Calculated properties

Q: What does r2SCAN give for ZrNbGe in P4/nmm, No. 129?
A: The energy of formation is -0.8 eV/atom.

Task: estimate the PBE result for Cs₅GdS₄ in I222, No. 23.
Answer: volume 46 Å³/atom

Q: What does HSE06 give for rock-salt BaTe in Fm-3m?
A: The computed least direct gap is 2.71 eV.

Task: estimate the HSE06 result for Li₂MgSi in F4̄3m, No. 216.
Answer: energy of formation -0.3 eV/atom

Q: What does r2SCAN give for K₂Zn₂W₃O₁₂ in C2, No. 5?
A: The energy of formation is -2.2 eV/atom.

Q: What does PBE give for Sc₅Ni₄Sb₅ in I4̄, No. 82?
A: The density is 6.28 g/cm³, the energy above competing phases is 19 meV/atom, the cohesive energy is 4.68 eV/atom and the states at Fermi level is 0.12 per eV per atom.

Task: estimate the r²SCAN+U result for KFeCr2O8 in C2/m.
Answer: density 2.99 g/cm³ and energy above competing phases -27 meV/atom

Task: estimate the r²SCAN+U result for LiNiMn₂F₇ in P1̄, No. 2.
Answer: density 4.00 g/cm³ and energy above competing phases 58 meV/atom

Task: estimate the r2SCAN result for LiMnSb in F4̄3m, No. 216.
Answer: density 4.53 g/cm³ and cohesive energy 2.91 eV/atom

Task: estimate the PBE result for Ti₃Ni₄Al in Im3̄m, No. 229.
Answer: density 6.32 g/cm³, cohesive energy 5.21 eV/atom and states at Fermi level 1.24 per eV per atom

Task: estimate the r²SCAN with independent particles and HSE06's gap, at long wavelengths result for TlAgS in Cmcm, No. 63 (gap: HSE06, wavelength: 589, thickness: 500).
Answer: long-wave refractive index by independent particles 2.99 and long-wave birefringence by independent particles 0.196

Task: estimate the r²SCAN+U result for Cs₅Co₂F₁₂ in P2/m, No. 10.
Answer: net moment 0.3 μB/atom

Task: estimate the r2SCAN result for InOF in Fddd, No. 70.
Answer: computed least direct gap 2.14 eV

Task: estimate the HSEsol result for Ag₂ZrS₃ in C2/m, No. 12.
Answer: computed band gap 1.6 eV

Q: What does r2SCAN give for Rb5Au4S8Cl in Pmmm?
A: The volume is 28 Å³/atom.

Task: estimate the DD-r²SCANH with spin-orbit coupling result for NaTl2BiF6 in Fm-3m.
Answer: excess of the least direct gap over the band gap by DD-r2SCANH 0.00 eV